Calculated properties

crystal; case; theory; remark; result
amorphous InGaZnO4 with 6.9 OH per nm²; "Co atom (in a molecule with no bond to the surface; bonded to 7 C) of intact adsorbed CoCp(CO)2, coverage 0.86 per nm²"; PBEsol ΔSCF on r2SCAN+rVV10 geometries; "its lab check passed, but had no case like this; one small patch, and a learned potential made the glass; the surface is metastable, as it has a lower form; its calibration, in a metal, may not carry over; less sure for a transition metal in a compound"; Co 2p3/2 binding energy (referenced to the vacuum level of the adsorbate-free surface, calibrated to one measured line) 786.05 eV
clean CoSi₂(111) surface with Si–Co–Si trilayer termination; "surface Co atom (bonded to 7 Si, and to N of the adsorbate; 0.4 Å below the adsorbate-free surface's top heavy atom) beside intact adsorbed benzotriazole, adsorption density 0.91 nm⁻²"; r2SCAN ΔSCF on r2SCAN+rVV10 geometries; "its lab check passed, but had no case like this; its calibration, in a metal, may not carry over"; Co 2p3/2 binding energy (referenced to the Fermi level, calibrated to one measured line) 778.60 eV
bare Co(0001) slab; "surface Co atom (bonded to H and 9 Co, and to Ge of the adsorbate; 0.1 Å above the adsorbate-free surface's top heavy atom; one of 2 alike) beside the adsorbed product of the step GeH4 → GeH3* + H*, adsorption density 1.19 nm⁻²"; r2SCAN ΔSCF on r2SCAN+rVV10 geometries; "its lab check passed, but had no case like this; its calibration, in a metal, may not carry over; the product may have lower forms; about the mean of a spin-split line"; Co 2p3/2 binding energy (referenced to the Fermi level, calibrated to one measured line) 778.40 eV